DFT results

With DFT-r2SCAN, we obtain for triclinic CoLiNi5O8 [P-1, no. 2] (remark: the magnetic order is undecided) a magnetization M of 0.0 μ_B/atom. Calculations on Sr2ZnP2 [Pmmn] with r2SCAN+rVV10 yield a magnetization M of 0.0 μ_B/atom. With r2SCAN+rVV10, we obtain for tetragonal Cu2In2S4Ti [P42/mcm, no. 132] a volume per atom of 21 Å³/atom. Calculations on orthorhombic Be2Cs2O12S3 [Imm2, no. 44] with DFT-r2SCAN yield a ΔEf of -1.9 eV/atom. As measured, LuCl3 (monoclinic, C2/m) has a density of 3.98 g/cm³ (298 K, X-ray density). Calculations on LuCl3 [P-31m] with DFT-r2SCAN yield a crystal density of 3.82 g cm⁻³, a formation energy with respect to competing phases of -1150 meV atom⁻¹ and a cohesion energy of 4.62 eV/atom. Calculations on cubic AsPtZr [F-43m, no. 216] (ISPIN = 1) with DFT-r2SCAN yield a crystal density of 9.88 g cm⁻³, a cohesion energy of 5.58 eV/atom and a DOS at the Fermi level of 1.45 per eV per atom. With DFT-r2SCAN, we obtain for CaTi2O5 [P-1] a crystal density of 3.94 g cm⁻³ and a cohesion energy of 6.46 eV/atom. With DFT-PBE, we obtain for cubic Ba2O6ReSc [Fm-3m, no. 225] a ΔEf of -2.7 eV/atom.